Calculated properties

Q: What does r2SCAN+D3(BJ)-ATM give for Sc2ZnGeN4 [I-4] (remark: doubtful)?
A: The hole effective mass (harmonic mean over directions) is 3.301 mₑ.

Task: estimate the SOGGA result for Sr2PN [Cm].
Answer: heat of formation -0.60 eV atom⁻¹